Simulation summary

formula, space group, method, remark, mean electron effective mass [m_e]
AgZn2InS4, "I-42m, No. 121", TM, -, 0.15
AgAlSiSe4, "I-4, No. 82", DFT (PBEsol), -, 0.22
TiAsPO6F2, P3m1, r2SCAN+D3(BJ), doubtful, 1.24
Li2HgGeS2Se2, C2, DFT (PBEsol), -, 0.17